TiOBr (Pmmn, No. 59) by PBEsol+DMFT -> largest long-lived d-shell local moment in the paramagnetic state 0.191 μB, largest instantaneous d-shell moment m_inst 1.385 μB
MoPAs (C2/m, No. 12) by PET-OMat-S (machine-learned potential) -> lowest zone-center optical phonon frequency (negative if imaginary) 138.0 cm-1
La₅Ag₃(110) (P4/mmm, No. 123), 10.6 Å film by PBEsol -> near-Fermi-level density of states (DOS, window half-width ≈ 0.2 eV) 1.259 states/eV per atom
PtAuAg2 (Pmm2), (110) surface, 4.6 Å film by PBEsol -> E_surf 1.2 J/m2
Ga3AlN2P2 (Amm2), B substituting for Al, 1 in 4 by MACE-MPA-0+D3(BJ) (machine-learned potential) -> ΔE_sub 2.3 eV
Al₅P₂As₃(100) (C2, No. 5), 4.4 Å film by HSE06 -> calculated electronic band gap 0.5 eV
Ga₁₉Pb₂N₉P₁₂ (P1, No. 1), far pair by revTPSS -> calculated E_gap (HOMO-LUMO) 0.000 eV
KTiS₂(112̄0) (R3m, No. 160), 3.5 Å film by LDA (remark: doubtful: it includes the strain energy of another functional's geometry) -> E_surf 0.5 J/m2